First-principles data

formula & space group & system & method & result \\
\hline
NbVO₅ & #85 & temperature: 300 & Boltzmann equation in PET-MAD, on a structure that the potential relaxed and DFT didn't & MLIP-BTE ⟨κ_lat⟩ at 300 K 4.60 W/m-K; BTE-calculated κ_latt in the direction of easiest heat flow at 300 K (ML interatomic potential) 5.39 W/m-K; κL along the lowest-κ direction at 300 K (MLIP, BTE) 3.03 W/m-K; ratio of maximum to minimum directional lattice thermal conductivity at 300 K from the Boltzmann transport equation with a machine learning interatomic potential 1.78; average lattice thermal conductivity without isotope scattering at 300 K from the Boltzmann transport equation with a machine-learned interatomic potential 4.61 W/m-K; mean relative phonon linewidth at 300 K (BTE, machine-learning potential) 2.89 % \\
Y₃InTe₆ & #36 & - & r2SCAN & G 21 GPa; Young's modulus 53 GPa \\